DFT results

Within r2SCAN+rVV10, a C atom (bonded to 3 H and N; one of 6 alike) of intact adsorbed HfCp(NMe2)3 on pristine TiN(100) (adsorbate coverage of 0.86 per nm²) is found to have a shortest C-H bond distance of 1.09 angstrom, a largest bond length d(C–H) of 1.10 angstrom, a C–N bond length of 1.46 angstrom and a height relative to the topmost heavy atom of the surface before adsorption of 2.7 angstrom. Within r2SCAN+rVV10, a surface C atom (bonded to 3 H, and to C of the adsorbate; 1.8 Å above the adsorbate-free surface's top heavy atom) beside reacted 3-hexyne (turned into C7H13 (with CH3 from the slab, on Si)) on α-cristobalite SiO2 (101) with a trimethylsiloxy grafting density of 2.4 nm⁻² and a surface OH density of 2.4 nm⁻² (adsorbate coverage of 0.61 per nm²) (remark: one of several forms of this termination; other products may be lower) is found to have a shortest C-H bond distance of 1.09 angstrom, a largest bond length d(C–H) of 1.10 angstrom and a d(C–C) to the adsorbate of 1.50 angstrom. Within r2SCAN+rVV10, a C atom (in a molecule with no bond to the surface; bonded to 3 H and O) of intact adsorbed MeOH on hydroxylated α-Al2O3(0001) slab carrying 15.3 bridging OH groups per square nanometer of surface (adsorbate coverage of 0.73 per nm²) is found to have a shortest C-H bond distance of 1.09 angstrom, a largest bond length d(C–H) of 1.10 angstrom, a C–O bond length of 1.42 angstrom and a height relative to the topmost heavy atom of the surface before adsorption of 3.1 angstrom. A C atom (in C4H10Ga; bonded to 2 H, C and Ga; one of 2 alike) of reacted GaEt3 (split into C4H10Ga (on O) and C2H5 (on Mo)) on p(2×1)-O/Mo(110) (0.5 ML, threefold hollow) (adsorbate coverage of 0.89 per nm²) was studied in r2SCAN+rVV10 (remark: other products may be lower), where its shortest C-H bond distance equals 1.09 angstrom, its largest bond length d(C–H) equals 1.10 angstrom, its length of the C–C bond equals 1.53 angstrom, its C–Ga bond length equals 1.96 angstrom and its height relative to the topmost heavy atom of the surface before adsorption equals 2.6 angstrom. Within r2SCAN+rVV10, a C atom (in C3H9Si; bonded to 3 H and Si) of reacted SiMe3Cl (split into C3H9Si (on W) and Cl (on W)) on adsorbate-free W(110) (adsorbate coverage of 0.88 per nm²) (remark: other products may be lower) is found to have a shortest C-H bond distance of 1.09 angstrom, a largest bond length d(C–H) of 1.10 angstrom, a C–Si bond length of 1.90 angstrom and a height relative to the topmost heavy atom of the surface before adsorption of 3.4 angstrom. Within r2SCAN+rVV10, a C atom (in C2H6Al; bonded to 3 H and Al, and to Ru of the surface) of reacted AlMe3 (split into C2H6Al (on O and Ru) and CH3 (on Ru)) on Ru(0001), with a quarter layer of O in hcp hollows (2×2) (coverage 0.99 per nm²) (remark: other products may be lower) is found to have a shortest C-H bond distance of 1.10 angstrom, a largest bond length d(C–H) of 1.11 angstrom, a C–Al bond length of 1.99 angstrom, a C–Ru bond length to the surface of 2.52 angstrom and a height relative to the topmost heavy atom of the surface before adsorption of 1.4 angstrom. A C atom (bonded to 3 H and N; one of 2 alike) of intact adsorbed SiMe3(NMe2) on pristine RuAl(110) (adsorbate coverage of 1.00 per nm²) was studied in r2SCAN+rVV10, where its shortest C-H bond distance equals 1.09 angstrom, its largest bond length d(C–H) equals 1.10 angstrom, its C–N bond length equals 1.48 angstrom and its height relative to the topmost heavy atom of the surface before adsorption equals 3.0 angstrom. Within r2SCAN+rVV10, a C atom (bonded to 3 H and Al) of intact adsorbed AlMeCl2 on β-Si3N4(0001) with 6.0 NH2 and 6.0 NH per nm² (coverage 0.67 per nm²) is found to have a shortest C-H bond distance of 1.09 angstrom, a largest bond length d(C–H) of 1.10 angstrom, a C–Al bond length of 1.95 angstrom and a height relative to the topmost heavy atom of the surface before adsorption of 2.6 angstrom.